Calculated properties

Compound  Symmetry  Case  Method  Density of states within about 0.2 eV of the Fermi level [states/eV per atom]  Spin polarisation near the Fermi level [%]  Largest spin moment on one atom [μB]
V5MnFe4  P4/mmm  (110)-oriented surface, 6.0 Å thick film  DFT-PBEsol  0.892  -1.48  0.067